Task: estimate the r2SCAN-L result for Zn3SiGe2P6 (C2).
Answer: effective mass of electrons 0.20 m_e

Task: estimate the HSEsol result for the (010) surface of Co2PtNi3 (Amm2) (7.7 Å film) (remark: doubtful: the run may have ended in a false, metastable or unconverged electronic or spin state).
Answer: net magnetic moment μ 1.18 Bohr magnetons per atom

Q: What does r2SCAN give for Ni4CuAg2 (Cmcm)?
A: The net magnetic moment μ is 0.37 Bohr magnetons per atom.

Task: estimate the r2SCAN+SOC result for the (010) surface of MnP-type IrSi (Pnma) (8.1 Å film).
Answer: calculated bandgap 0.00 eV

Task: estimate the PBEsol result for Zn(As) in Sr5BiAs2 (Fmmm) (substituted fraction x = 1/8).
Answer: density of states within about 0.4 eV of the Fermi energy 0.416 states/eV per atom

Q: What does rev-vdW-DF2 give for the (10-11) Ac2S2Te surface (P-3m1) (film 11.1 angstroms in thickness) (remark: doubtful: it includes the strain energy of another functional's geometry)?
A: The surface energy σ is 1.00 J/m².

Task: estimate the PBEsol result for the (101) Ba5O4 surface (I4/m) (film 9.3 angstroms in thickness).
Answer: density of states within about 0.2 eV of the Fermi energy 0.387 states/eV per atom

Q: What does PBEsol give for the (001) MgLa3Al surface (Cmcm) (film 10.9 angstroms in thickness)?
A: The work function φ is 3.27 eV.

Task: estimate the r2SCAN+rVV10 result for ZrPbO4 (I41md) (remark: doubtful: it includes the strain energy of another functional's geometry).
Answer: enthalpy of formation -2.41 eV per atom

Q: What does PBEsol give for the (100) ordered Hg0.5Zn0.5Te surface (Pna21) (film 11.5 angstroms in thickness)?
A: The calculated bandgap is 0.93 eV.

Task: estimate the LDA result for La2Pd4Pt2Ga (C2/m) (remark: doubtful: it includes the strain energy of another functional's geometry).
Answer: enthalpy of formation -0.83 eV per atom

Task: estimate the PET-MAD-S 1.6 (machine-learned potential) result for the (100) Ag4Zn3 surface (I4/mmm) (film 6.1 angstroms in thickness) (remark: doubtful: the cells may differ in a second way, such as a distortion that only some of them made, so their differences needn't come from the stated change).
Answer: surface energy σ 1.04 J/m²